First-principles data

Compound & System & Method & Remark & Result \\
\hline
InGaZnO4 (amorphous, low density, 5.24 g/cm³) & O atom (bonded to 1 In, 1 Ga and 2 Zn; 3.52 Å from the defect) at an O vacancy holding one H (charge +1; as H on metal; the missing O was bonded to 1 In, 1 Ga and 1 Zn; nearest metals In at 2.1 Å, Zn at 2.4 Å, Ga at 3.3 Å, In at 3.5 Å and Zn at 3.7 Å) & HSE06 on r²SCAN geometries & such values missed their lab check; a learned potential made the glass; includes a lasting rearrangement of the glass & ¹⁷O QCC (C_Q) 2.73 MHz \\
amorphous In-Ga-Zn oxide (In:Ga:Zn = 1:1:2) & O atom (bonded to 1 Ga and 2 Zn at 1.80 to 1.89 Å), defect-free, quenched sample 3 & HSE06 on r²SCAN geometries & such values missed their lab check; a learned potential made the glass & ¹⁷O QCC (C_Q) 4.98 MHz \\
amorphous multicomponent oxide with In, Ga and Zn cations in a mole ratio of 4:2:3 & O atom (bonded to 2 In and 2 Zn at 1.95 to 2.52 Å), undefected host, quenched structure no. 4 & LAK on r²SCAN geometries & such values missed their lab check; a learned potential made the glass & ¹⁷O QCC (C_Q) 2.36 MHz \\
amorphous multicomponent oxide with In, Ga and Zn cations in a mole ratio of 2:1:1 & O atom (bonded to 1 In, 1 Ga and 2 Zn; 3.88 Å from the defect) at an O vacancy (charge 0; the missing O was bonded to 4 In; nearest metals In at 1.9 Å, In at 2.2 Å, In at 2.6 Å, In at 2.7 Å and Zn at 3.2 Å) & DFT-r2SCAN & such values missed their lab check; a learned potential made the glass; the sign means little, as η is near 1 & ¹⁷O QCC (C_Q) -2.93 MHz; EFG asymmetry parameter η 0.92 \\